calcium tungstate (CaWO₄) in I4₁/a, No. 88, +0.75% shear strain between [001] and [110] / DFT-PBEsol / static dielectric constant κ: 12; vs experiment: unstrained CaWO4 (I41/a): static permittivity = 10 (ceramic, microwave frequency)
ordered AlAs₀.₅Sb₀.₅ in I4̄2d, No. 122 / DFT-PBEsol (remark: doubtful) / static dielectric constant κ: 13
KScSe₂ in R3̄m, No. 166, on the lattice of KScS2 / DFT-PBEsol / static dielectric constant κ: 13
ZnSiS₃ in R3̄, No. 148 / DFT-PBEsol / static dielectric constant κ: 15
BaCdS₂O₈ in R3̄, No. 148 / DFT-PBEsol / static dielectric constant κ: 9
Ba₂LuPO₆ in Fm3̄m, No. 225 / DFT-r2SCAN / static dielectric constant κ: 20
MgZn₂Se₃ in Cm, No. 8 / DFT-r2SCAN / static dielectric constant κ: 9
Tl₂HSBr in P2₁/m, No. 11, -2% uniaxial strain along [100] / DFT-PBEsol / static dielectric constant κ: 31
lithium hexafluorostannate (Li₂SnF₆) in P3̄1m, No. 162 / DFT-r2SCAN / static dielectric constant κ: 7
ordered Na₀.₅Li₁.₅O in P4̄m2, No. 115 / DFT-PBEsol / static dielectric constant κ: 14
vacancy-ordered double perovskite cesium hafnium bromide in Fm3̄m, No. 225 / DFT-PBEsol / static dielectric constant κ: 7
K₃F₂Br in Immm, No. 71, +1.5% uniaxial strain along [100] / DFT-PBEsol / static dielectric constant κ: 6